First-principles data

1. Ni2PdAu3Zn6 (space group I4mm): DFT-r2SCAN heat of formation -0.28 eV/atom
2. (0 1 0)-oriented scandium sesquitelluride surface (space group Immm), 17.3 Å film: DFT-r2SCAN E_vac − E_CBM 4.48 eV